## BaSrMg5Ag5 (Pmmm)
WC results
density of states within about 0.4 eV of the Fermi level: 0.508 states/eV per atom
energy of mixing from Sr2Mg5Ag5 and Ba2Mg5Ag5 in the Pmmm structure: 0.953 meV/atom

## AgCu9 (Pmmm), neutral Ag vacancy, 40-atom cell, Cu-rich
r²SCAN results
formation energy: 1.1 eV

## Mo2GaC (R3m), Mn substituting for Mo (site 1 of 2), 7.14% Mn
r²SCAN results
density of states within about 0.4 eV of the Fermi level: 0.474 states/eV per atom
spin polarisation near the Fermi level: -3.69 %
net spin moment of the cell: 3.249 μB
largest spin moment on one atom: 3.002 μB

## BaSrNiH4 (Cmcm)
HSE06 results
formation energy: -0.4 eV/atom